Calculated properties

According to HSE, CaY8 in I4/mmm has an average DOS within approximately ±0.2 eV of the Fermi level of 1.540 states/eV per atom.

At the HSE level, RbKPtTe2 in Imm2 shows a computed energy band gap of 1.6 eV.

According to LDA, a (110) film of Cs2Ga2As2O (about 8 Å thick (on the ordered crystal's own axes)) has a computed direct gap E_g,dir of 1.280 eV.

According to r²SCAN, a neutral vacancy on the Cu sublattice in NbPtCu in P-6m2 (36 atoms per supercell, pure elements as reference) (remark: doubtful) has a formation enthalpy of 1.3 eV.

According to HSE, a S-on-Te substitution in nickel(II) telluride in R3m (substitution level 1/15) has an average DOS within approximately ±0.4 eV of the Fermi level of 0.350 states/eV per atom.

At the LDA level, the (010) surface of Lu2S2Te in Immm (5.2 Å film) (remark: doubtful: it includes the strain energy of another functional's geometry) shows a surface formation energy of 0.5 J/m2.

At the r²SCAN+SOC level, a neutral Ga antisite on the La site (6-fold site) in La5Ga2Sn in I4/mcm (32 atoms per supercell, pure elements as reference) (remark: doubtful: it includes the strain energy of another functional's geometry) shows a formation enthalpy of 0.1 eV.

At the HSE level, a Mn-on-Al substitution (6-fold site) in delta-Al3Ni2 (substitution level 1/18) shows an average DOS within approximately ±0.4 eV of the Fermi level of 0.236 states/eV per atom, a spin polarization near the Fermi level of 1.92 %, a net magnetic moment of the simulation cell (spin only) of 4.783 μB and a largest local spin magnetic moment μ_spin of 4.205 μB.